Calculated properties

Calculations on Mn on Ga's site next to S on N's site in wurtzite GaN [P63mc] (charge 0, Cs symmetry) with HSE06 at r2SCAN's lattice yield a mean distance from S to 3 Ga neighbours (for the defect's S) of 2.235 Å.